Simulation summary

Task: estimate the r2SCAN+rVV10 shifted to the HSE06 gap result for K2DyTmTe4 (space group P2/m).
Answer: refractive index along c* at a wavelength of 589 nm 2.58, refractive index for 589 nm light polarised parallel to the a-axis 2.88 and index of refraction for b-polarized light (589 nm) 2.88

Task: estimate the r2SCAN+rVV10 shifted to the HSE06 gap result for KAgTcBr6 (space group P-31c).
Answer: real part of the refractive index at 589 nm with the electric field perpendicular to c 2.47 and refractive index along the c axis at 589 nm 2.20

Q: What does r2SCAN+rVV10 shifted to the HSE06 gap give for CrF6 (space group R-3)?
A: The real part of the refractive index at 589 nm with the electric field perpendicular to c is 2.24 and the refractive index along the c axis at 589 nm is 2.25.

Task: estimate the r2SCAN+rVV10 shifted to the HSE06 gap result for TaPNCl7 (space group P21/c).
Answer: 589 nm refractive index for polarization 38° off the c-axis 1.93, index of refraction at 589 nm along a principal axis tilted 52° from a 1.96 and index of refraction for b-polarized light (589 nm) 1.96

Task: estimate the r2SCAN+rVV10 shifted to the HSE06 gap result for Ge2P6Sr5 (space group Pbam).
Answer: refractive index for 589 nm light polarised parallel to the a-axis 3.29, index of refraction for b-polarized light (589 nm) 3.24 and refractive index along the c axis at 589 nm 3.24

Task: estimate the r2SCAN shifted to the HSE06 gap result for AsB2P (space group P-4m2).
Answer: real part of the refractive index at 589 nm with the electric field perpendicular to c 3.07 and refractive index along the c axis at 589 nm 3.08

Q: What does r2SCAN+U shifted to the HSE06 gap give for FeO3Sr (space group C222_1)?
A: The refractive index for 589 nm light polarised parallel to the a-axis is 2.69, the index of refraction for b-polarized light (589 nm) is 1.76 and the refractive index along the c axis at 589 nm is 3.56.

Q: What does r2SCAN+U+rVV10 shifted to the HSE06 gap give for CsI6MnY (space group P312)?
A: The real part of the refractive index at 589 nm with the electric field perpendicular to c is 1.97 and the refractive index along the c axis at 589 nm is 1.94.

Q: What does r2SCAN shifted to the HSE06 gap give for GeO4Sr2 (space group P2_1/m)?
A: The index of refraction for b-polarized light (589 nm) is 1.74, the index of refraction at 589 nm along a principal axis tilted 46° from a is 1.76 and the 589 nm refractive index for polarization 27° off the c-axis is 1.79.

Q: What does r2SCAN shifted to the HSE06 gap give for AlF5Mg (space group Immm)?
A: The refractive index for 589 nm light polarised parallel to the a-axis is 1.37, the index of refraction for b-polarized light (589 nm) is 1.36 and the refractive index along the c axis at 589 nm is 1.36.

Task: estimate the r2SCAN+rVV10 shifted to the HSE06 gap result for Ba2NaTe4Y (space group P2/m).
Answer: 589 nm refractive index for polarization 39° off the c-axis 2.78, index of refraction for b-polarized light (589 nm) 2.83 and index of refraction at 589 nm along a principal axis tilted 20° from a 2.97

Task: estimate the r2SCAN+rVV10 shifted to the HSE06 gap result for Br4CdCsTl (space group P2_1/m).
Answer: index of refraction for b-polarized light (589 nm) 1.94, refractive index n for 589 nm light polarised nearly normal to the b–c plane 1.96 and 589 nm refractive index for polarization 4° off the c-axis 2.01

Task: estimate the r2SCAN shifted to the HSE06 gap result for Li2O4PbSr (space group I-42m).
Answer: real part of the refractive index at 589 nm with the electric field perpendicular to c 2.08 and refractive index along the c axis at 589 nm 2.10

Task: estimate the r2SCAN+rVV10 shifted to the HSE06 gap result for Sb2Si3O9 (space group P63/m).
Answer: real part of the refractive index at 589 nm with the electric field perpendicular to c 1.84 and refractive index along the c axis at 589 nm 1.76

Q: What does r2SCAN+rVV10 shifted to the HSE06 gap give for C2H12Cl2N8O10Sr (space group P-1)?
A: The principal refractive index at 589 nm (31° from b) is 1.57, the index of refraction at 589 nm along a principal axis tilted 61° from a is 1.59 and the index of refraction at 589 nm along a principal axis tilted 29° from a is 1.64.

Q: What does r2SCAN shifted to the HSE06 gap give for NaLi2TlCl6 (space group R3)?
A: The real part of the refractive index at 589 nm with the electric field perpendicular to c is 1.89 and the refractive index along the c axis at 589 nm is 1.88.

Q: What does r2SCAN+rVV10 shifted to the HSE06 gap give for FrTl2Cl3 (space group I4/mmm)?
A: The real part of the refractive index at 589 nm with the electric field perpendicular to c is 1.94 and the refractive index along the c axis at 589 nm is 1.96.

Task: estimate the r2SCAN+rVV10 shifted to the HSE06 gap result for BiAlCl6 (space group P21/c).
Answer: index of refraction at 589 nm along a principal axis tilted 39° from a 1.87, index of refraction for b-polarized light (589 nm) 1.91 and 589 nm refractive index for polarization 42° off the c-axis 1.92

Task: estimate the r2SCAN+U shifted to the HSE06 gap result for CaCoF4 (space group Cmmm).
Answer: refractive index for 589 nm light polarised parallel to the a-axis 1.47, index of refraction for b-polarized light (589 nm) 1.47 and refractive index along the c axis at 589 nm 1.50

Task: estimate the r2SCAN shifted to the HSE06 gap result for LiInSeS (space group I212121).
Answer: refractive index for 589 nm light polarised parallel to the a-axis 2.39, index of refraction for b-polarized light (589 nm) 2.37 and refractive index along the c axis at 589 nm 2.38

Task: estimate the r2SCAN+rVV10 shifted to the HSE06 gap result for Br2Zr (space group R3m).
Answer: real part of the refractive index at 589 nm with the electric field perpendicular to c 5.11 and refractive index along the c axis at 589 nm 2.64

Task: estimate the r2SCAN+rVV10 shifted to the HSE06 gap result for Ac2Rb3Se6U (space group C2/m).
Answer: index of refraction for b-polarized light (589 nm) 2.08, refractive index for 589 nm light polarised parallel to the a-axis 2.10 and refractive index along c* at a wavelength of 589 nm 2.13

Q: What does r2SCAN shifted to the HSE06 gap give for NaSr2CmTi4O12 (space group P-42m)?
A: The real part of the refractive index at 589 nm with the electric field perpendicular to c is 2.35 and the refractive index along the c axis at 589 nm is 2.37.

Task: estimate the r2SCAN shifted to the HSE06 gap result for GaCmO3 (space group Pnma).
Answer: refractive index for 589 nm light polarised parallel to the a-axis 2.12, index of refraction for b-polarized light (589 nm) 2.11 and refractive index along the c axis at 589 nm 2.13